First-principles data

With HSE06, we obtain for CsCuF3 (P4/mbm) a lattice constant a of 6.563 Å, a lattice constant c of 3.969 Å, a density of 4.923 g/cm³ and a mean distance to the nearest neighbour of 2.128 Å.